| crystal | space group | system | functional | remark | theoretical VBM–CBM gap [eV] |
|---|---|---|---|---|---|
| tetragonal Hf2NiRh | P4/mmm, no. 123 | - | HSE06 | - | 0.00 |
| rhombohedral Ba3ZnSe4 | R-3c, no. 167 | uniaxially strained by +1.6% along [0001] | WC | - | 1.63 |
| triclinic C9H9ClN2O2 | P-1, no. 2 | (001)-plane biaxial strain: +1.6% | r2SCAN+D3(BJ) | - | 2.63 |
| cubic Nb6PdGa | Pm-3, no. 200 | - | PBEsol | - | 0.00 |
| hexagonal Hf4AlC3 | P63/mmc, no. 194 | - | LDA | - | 0.00 |
| tetragonal UIr2Ge2 | I4/mmm, no. 139 | (001)-plane biaxial strain: +2% | r2SCAN | not the ground state | 0.00 |
| rhombohedral GeSi2C2 | R3m, no. 160 | - | TM | - | 0.00 |
| monoclinic BaTaO2 | C2/m, no. 12 | - | HSE06 | - | 0.00 |